{"compound": "fluorinated monoclinic HfO2(001), with 7.6 bridging F per nm²", "system": "surface Hf atom (bonded to 4 O and 2 F, and to S of the adsorbate; 1.0 Å below the adsorbate-free surface's top heavy atom) beside intact adsorbed H2S, coverage 0.95 per nm²", "method": "PBEsol ΔSCF on r²SCAN+rVV10 geometries", "remark": "its lab check passed, but had no case like this; one of several forms of this termination; the surface is metastable, as it has a lower form; less sure for a transition metal in a compound", "Hf 4f7/2 binding energy shift relative to the substrate peak [eV]": 0.06}